Calculated properties

DFT-HSE06 gives Ca2ScGaO5 in Pnma a net magnetic moment μ of 0.00 μB per atom.
DFT-r2SCAN gives Hf16Ni31HgAl16 in Cm a V/N of 13.9 Å^3/atom.
DFT-HSE06 predicts that LiBaAgTe2 in I-4m2 has a theoretical smallest valence-to-conduction band separation at the same k-point of 1.50 eV and a theoretical band gap with SOC of 1.33 eV.
DFT-r2SCAN gives the (20-1) surface of ordered Ga0.75Al1.25O3 in Cm an E_surf of 1.35 J/m^2.
r2SCAN+rVV10 predicts that Na21Sr2O(CN2)11(NH2) in P1 has a G-modulus of 20 GPa and an elastic modulus of 52 GPa.
DFT-r2SCAN predicts that Zn15Co16TiS32 in P-4 has a maximum magnetic moment on an individual atom of 2.27 μ_B, a saturation magnetic polarisation Js of 0.02 T and a lowest energy among non-FM spin configurations, referenced to FM of -80 meV per magnetic atom.
DFT-HSE06 gives Ba2TiGeO6 in Fm-3m a net magnetic moment μ of 0.00 μB per atom.
DFT-r2SCAN gives HP2O3 in P-1 (spin-restricted) an E_form of -1.52 eV atom⁻¹.
DFT-r2SCAN predicts that the (011) surface of Ac3SnS2 in Pmma has an E_surf of 0.70 J/m^2.
DFT-r2SCAN gives the (201) surface of Li11Ti24N36 in Cmmm a WF of 4.84 eV.
G0W0 with spin-orbit coupling predicts that LiZn2AlTe4 in I-42m has a theoretical band gap of 2.75 eV.
the study of a defect (r2SCAN, against HSE06's band edges, with one trapped carrier's self-interaction removed) predicts that interstitial Cu in Mg2Al2O5 in Pmma has a formation energy of the defect with the Fermi level at mid-gap, under growth conditions that favour it of 2.74 eV and a mid-gap formation enthalpy ΔHf of the Cu interstitial (Δμ_Cu = 0 relative to the element) of 2.74 eV.
DFT-r2SCAN predicts that Bi3NiGe2Sb3O18 in P321 has a V/N of 12.6 Å^3/atom.
r2SCAN+rVV10 predicts that the (01-12) surface of MgCN2 in R-3m has an ionization potential (IP) of 5.66 eV.
r2SCAN+rVV10 predicts that NaCr2Te4 in R-3m has a volumetric mass density of 5.84 g/cm3, a decomposition energy (negative if stable) of 22 meV atom⁻¹, a cohesive energy (E_coh) of 3.24 eV atom⁻¹ and a total DOS at the Fermi energy of 0.29 per eV per atom.
r2SCAN+rVV10 predicts that the (121) surface of Rb2CdO2 in Pbcn has an E_surf of 0.55 J/m^2.
DFT-r2SCAN predicts that Ca2SeS in P-6m2 has a net magnetic moment μ of 0.00 μB per atom.
DFT-r2SCAN predicts that the (22-1) surface of Nd8O9Se3 in P21/m has an E_surf of 0.71 J/m^2.
DFT-r2SCAN predicts that the (01-12) surface of W7Mo in R-3m has a WF of 4.84 eV.
the study of adsorption in HSE06 (starting from r2SCAN's structures) predicts that the (20-1) surface of AlWO4 in C2/m (slab: large) has an adsorption energy E_ads of CO calculated with the HSE06 hybrid functional of -0.51 eV.
DFT-r2SCAN gives Zr2TaSn2C2 in P-3m1 an E_form of -0.66 eV atom⁻¹.
DFT-r2SCAN predicts that the (105) surface of ScTi2N2 in Immm has an E_surf of 1.85 J/m^2.
r2SCAN+rVV10 predicts that the (110) surface of Li5AlTe4 in Pmmn (against: InP) has an IE (semilocal DFT) of 6.19 eV and a semi-local DFT electron affinity (EA) of 3.47 eV.
DFT-r2SCAN gives Li15Au17 in Fm-3m a net magnetic moment μ of 0.00 μB per atom.